Zn(IO3)2·2H2O (space group P-1) by DD-r²SCANH with spin-orbit coupling -> computed energy gap 6.0 eV
(001)-oriented TiV$_{2}$Mo$_{3}$B$_{4}$ surface (space group Amm2, No. 38) by r²SCAN -> surface formation energy 3.9 J/m^2
TiNb$_{5}$C$_{6}$ (space group C2/m, No. 12) by PBEsol -> ρ 7.46 g cm⁻³, formation energy ΔE$_{cp}$ relative to the most competing phases 2 meV per atom, density of states at the Fermi level 0.36 per eV per atom
Li$_{2}$FeI$_{4}$ (space group P$\bar{4}$2m, No. 111) by r²SCAN+rVV10 -> V/N 34 Å3/atom